First-principles data

cubic AuIn [Fm-3m] by r2SCAN meta-GGA → density of electronic states g(E) within roughly 0.2 eV on either side of the Fermi level 0.339 states/eV per atom, ΔE (vs. P4/mmm phase) -116.3 meV/atom